Simulation summary

When VIr3 (space group I4/mmm) is calculated with PBEsol, the density of states within about 0.2 eV of the Fermi level is 0.738 states/eV per atom and the mean Fermi velocity is 4.177 10⁵ m/s.
We ran PBE on Li3Ag3Sn2 (space group Pmm2) and found that its density of states within about 0.2 eV of the Fermi level is 0.265 states/eV per atom, its shear modulus (Hill average) is 24.95 GPa and its Young's modulus (Hill average) is 64.50 GPa.